Calculated properties

| compound | space group | theory | remark | result |
|---|---|---|---|---|
| tetragonal MgHg4Te5 | I-4m2, tetragonal | HSE06 + SOC | - | intrinsic Seebeck coefficient at room temperature with DOS scattering -326 μV/K; intrinsic Seebeck coefficient at 600 K with DOS scattering -152 μV/K; intrinsic Seebeck coefficient at 900 K with DOS scattering -105 μV/K |
| tetragonal Cu2InGaTe4 | I-4, tetragonal | r²SCAN + SOC | The undoped crystal's own electrons and holes change the coefficient by 10 μV/K or more up to 10¹⁸ per cm³ at 600 K and up to 10¹⁹ at 900 K, and the second set's often at heavier doping and lower temperature too. Those values, of which some even have their sign reversed, hang on the gap, and on giving electrons and holes the same relaxation time. r2SCAN usually makes a gap too narrow. HSE06 gives these bands a gap of 1.00 eV | intrinsic Seebeck coefficient at room temperature with DOS scattering -778 μV/K; intrinsic Seebeck coefficient at 600 K with DOS scattering -386 μV/K; intrinsic Seebeck coefficient at 900 K with DOS scattering -261 μV/K |
| orthorhombic PtSnTe | Pca2_1, orthorhombic | r²SCAN + SOC | The undoped crystal's own electrons and holes change the coefficient by 10 μV/K or more up to 10¹⁹ per cm³ at 300 K, up to 10²⁰ at 600 K and up to 10²⁰ at 900 K, and the second set's often at heavier doping and lower temperature too. Those values hang on the gap, and on giving electrons and holes the same relaxation time. r2SCAN usually makes a gap too narrow. HSE06 gives these bands a gap of 0.17 eV | intrinsic Seebeck coefficient at room temperature with DOS scattering 7 μV/K; intrinsic Seebeck coefficient at 600 K with DOS scattering -52 μV/K; intrinsic Seebeck coefficient at 900 K with DOS scattering -62 μV/K |
| beta-BaZn2P2 | - | HSE06 + SOC | - | intrinsic Seebeck coefficient at room temperature with DOS scattering -326 μV/K; intrinsic Seebeck coefficient at 600 K with DOS scattering -264 μV/K; intrinsic Seebeck coefficient at 900 K with DOS scattering -239 μV/K |
| tetragonal CsAgCl3 | I4/mmm, tetragonal | HSE06 + SOC | - | intrinsic Seebeck coefficient at room temperature with DOS scattering 17 μV/K; intrinsic Seebeck coefficient at 600 K with DOS scattering 31 μV/K; intrinsic Seebeck coefficient at 900 K with DOS scattering 37 μV/K |
| rhombohedral GeSb2Te4 | R3m, rhombohedral | r²SCAN + SOC | The undoped crystal's own electrons and holes change the coefficient by 10 μV/K or more up to 10¹⁹ per cm³ at 300 K, up to 10²⁰ at 600 K and up to 10²⁰ at 900 K, and the second set's often at heavier doping and lower temperature too. Those values hang on the overlap, and on giving electrons and holes the same relaxation time. r2SCAN can close a real gap. HSE06 gives these bands no gap | intrinsic Seebeck coefficient at room temperature with DOS scattering 3 μV/K; intrinsic Seebeck coefficient at 600 K with DOS scattering 2 μV/K; intrinsic Seebeck coefficient at 900 K with DOS scattering 8 μV/K |
| orthorhombic Ba2ZnSb2 | Ibam, orthorhombic | HSE06 + SOC | - | intrinsic Seebeck coefficient at room temperature with DOS scattering 455 μV/K; intrinsic Seebeck coefficient at 600 K with DOS scattering 236 μV/K; intrinsic Seebeck coefficient at 900 K with DOS scattering 138 μV/K |
| monoclinic Pd(SO4)2 | C2/m, monoclinic | r²SCAN + SOC | The undoped crystal's own electrons and holes change the coefficient by 10 μV/K or more up to 10¹⁸ per cm³ at 900 K, and the second set's often at heavier doping and lower temperature too. Those values hang on the gap, and on giving electrons and holes the same relaxation time. r2SCAN usually makes a gap too narrow. HSE06 gives these bands a gap of 2.83 eV; The holes are so heavy that they may hop rather than move in bands, which the calculation assumes | intrinsic Seebeck coefficient at 900 K with DOS scattering -127 μV/K |
| MgHgCd2S4 | I-42m | r²SCAN + SOC | - | intrinsic Seebeck coefficient at 900 K with DOS scattering -894 μV/K |
| monoclinic MgHg2Te3 | Cc, monoclinic | r²SCAN + SOC | The undoped crystal's own electrons and holes change the coefficient by 10 μV/K or more up to 10¹⁸ per cm³ at 600 K and up to 10¹⁹ at 900 K, and the second set's often at heavier doping and lower temperature too. Those values, of which some even have their sign reversed, hang on the gap, and on giving electrons and holes the same relaxation time. r2SCAN usually makes a gap too narrow. HSE06 gives these bands a gap of 0.77 eV | intrinsic Seebeck coefficient at room temperature with DOS scattering -744 μV/K; intrinsic Seebeck coefficient at 600 K with DOS scattering -360 μV/K; intrinsic Seebeck coefficient at 900 K with DOS scattering -235 μV/K |
| cubic K4SrU3O12 | Im-3m, cubic | r²SCAN + SOC | - | intrinsic Seebeck coefficient at 900 K with DOS scattering 993 μV/K |
| monoclinic Ba2GeP2 | P2_1/c, monoclinic | HSE06 + SOC | - | intrinsic Seebeck coefficient at 600 K with DOS scattering -521 μV/K; intrinsic Seebeck coefficient at 900 K with DOS scattering -407 μV/K |
| monoclinic Ag2HgGeSe3S | Cm, monoclinic | r²SCAN + SOC | The undoped crystal's own electrons and holes change the coefficient by 10 μV/K or more up to 10¹⁹ per cm³ at 600 K and up to 10²⁰ at 900 K, and the second set's often at heavier doping and lower temperature too. Those values, of which some even have their sign reversed, hang on the gap, and on giving electrons and holes the same relaxation time. r2SCAN usually makes a gap too narrow. HSE06 gives these bands a gap of 0.82 eV | intrinsic Seebeck coefficient at room temperature with DOS scattering -527 μV/K; intrinsic Seebeck coefficient at 600 K with DOS scattering -254 μV/K; intrinsic Seebeck coefficient at 900 K with DOS scattering -164 μV/K |
| monoclinic Pb6S5 | C2/m, monoclinic | r²SCAN + SOC | The undoped crystal's own electrons and holes change the coefficient by 10 μV/K or more up to 10²⁰ per cm³ at 300 K, up to 10²⁰ at 600 K and up to 10²¹ at 900 K, and the second set's often at heavier doping and lower temperature too. Those values, of which some even have their sign reversed, hang on the overlap, and on giving electrons and holes the same relaxation time. r2SCAN can close a real gap. HSE06 gives these bands no gap | intrinsic Seebeck coefficient at room temperature with DOS scattering 15 μV/K; intrinsic Seebeck coefficient at 600 K with DOS scattering 20 μV/K; intrinsic Seebeck coefficient at 900 K with DOS scattering 22 μV/K |
| monoclinic Ba2TeSe5 | Cm, monoclinic | r²SCAN + SOC | The undoped crystal's own electrons and holes change the coefficient by 10 μV/K or more up to 10¹⁸ per cm³ at 600 K and up to 10¹⁹ at 900 K, and the second set's often at heavier doping and lower temperature too. Those values, of which some even have their sign reversed, hang on the gap, and on giving electrons and holes the same relaxation time. r2SCAN usually makes a gap too narrow. HSE06 gives these bands a gap of 0.99 eV | intrinsic Seebeck coefficient at room temperature with DOS scattering -589 μV/K; intrinsic Seebeck coefficient at 600 K with DOS scattering -403 μV/K; intrinsic Seebeck coefficient at 900 K with DOS scattering -292 μV/K |
| orthorhombic CaCuScSeS2 | Cmcm, orthorhombic | r²SCAN + SOC | The undoped crystal's own electrons and holes change the coefficient by 10 μV/K or more up to 10¹⁸ per cm³ at 900 K, and the second set's often at heavier doping and lower temperature too. Those values hang on the gap, and on giving electrons and holes the same relaxation time. r2SCAN usually makes a gap too narrow. HSE06 gives these bands a gap of 1.64 eV | intrinsic Seebeck coefficient at 600 K with DOS scattering -138 μV/K; intrinsic Seebeck coefficient at 900 K with DOS scattering -120 μV/K |
| cubic RhAsSe | P2_13, cubic | r²SCAN + SOC | The undoped crystal's own electrons and holes change the coefficient by 10 μV/K or more up to 10¹⁸ per cm³ at 900 K, and the second set's often at heavier doping and lower temperature too. Those values hang on the gap, and on giving electrons and holes the same relaxation time. r2SCAN usually makes a gap too narrow. HSE06 gives these bands a gap of 1.47 eV | intrinsic Seebeck coefficient at 600 K with DOS scattering 460 μV/K; intrinsic Seebeck coefficient at 900 K with DOS scattering 341 μV/K |
| L12 ZrPt3 | Pm-3m | r²SCAN + SOC | The undoped crystal's own electrons and holes change the coefficient by 10 μV/K or more up to 10²⁰ per cm³ at 300 K, up to 10²⁰ at 600 K and up to 10²⁰ at 900 K, and the second set's often at heavier doping and lower temperature too. Those values, of which some even have their sign reversed, hang on the overlap, and on giving electrons and holes the same relaxation time. HSE06 gives these bands no gap | intrinsic Seebeck coefficient at room temperature with DOS scattering 60 μV/K; intrinsic Seebeck coefficient at 600 K with DOS scattering 80 μV/K; intrinsic Seebeck coefficient at 900 K with DOS scattering 82 μV/K |
| triclinic SnS | P-1, triclinic | HSE06 + SOC | - | intrinsic Seebeck coefficient at 600 K with DOS scattering -531 μV/K; intrinsic Seebeck coefficient at 900 K with DOS scattering -424 μV/K |
| MgHg2Se3 | Imm2 | r²SCAN + SOC | The undoped crystal's own electrons and holes change the coefficient by 10 μV/K or more up to 10¹⁸ per cm³ at 600 K and up to 10¹⁹ at 900 K, and the second set's often at heavier doping and lower temperature too. Those values, of which some even have their sign reversed, hang on the gap, and on giving electrons and holes the same relaxation time. r2SCAN usually makes a gap too narrow. HSE06 gives these bands a gap of 0.88 eV | intrinsic Seebeck coefficient at room temperature with DOS scattering -747 μV/K; intrinsic Seebeck coefficient at 600 K with DOS scattering -355 μV/K; intrinsic Seebeck coefficient at 900 K with DOS scattering -226 μV/K |
| stannite-type Cu2ZnSnS4 | - | r²SCAN + SOC | The undoped crystal's own electrons and holes change the coefficient by 10 μV/K or more up to 10¹⁹ per cm³ at 600 K and up to 10²⁰ at 900 K, and the second set's often at heavier doping and lower temperature too. Those values, of which some even have their sign reversed, hang on the gap, and on giving electrons and holes the same relaxation time. r2SCAN usually makes a gap too narrow. HSE06 gives these bands a gap of 1.16 eV | intrinsic Seebeck coefficient at room temperature with DOS scattering -522 μV/K; intrinsic Seebeck coefficient at 600 K with DOS scattering -247 μV/K; intrinsic Seebeck coefficient at 900 K with DOS scattering -160 μV/K |
| orthorhombic DyAsS | Pnma, orthorhombic | HSE06 | - | intrinsic Seebeck coefficient at room temperature with DOS scattering -4 μV/K; intrinsic Seebeck coefficient at 600 K with DOS scattering 48 μV/K; intrinsic Seebeck coefficient at 900 K with DOS scattering 48 μV/K |
| monoclinic Mg2C3 | C2/m, monoclinic | r²SCAN + SOC | - | intrinsic Seebeck coefficient at 900 K with DOS scattering -902 μV/K |
| hexagonal Pt3In2 | P6_3/mmc, hexagonal | r²SCAN + SOC | The undoped crystal's own electrons and holes change the coefficient by 10 μV/K or more up to 10²¹ per cm³ at 300 K, up to 10²¹ at 600 K and up to 10²¹ at 900 K, and the second set's often at heavier doping and lower temperature too. Those values, of which some even have their sign reversed, hang on the overlap, and on giving electrons and holes the same relaxation time | intrinsic Seebeck coefficient at room temperature with DOS scattering -3 μV/K; intrinsic Seebeck coefficient at 600 K with DOS scattering -10 μV/K; intrinsic Seebeck coefficient at 900 K with DOS scattering -20 μV/K |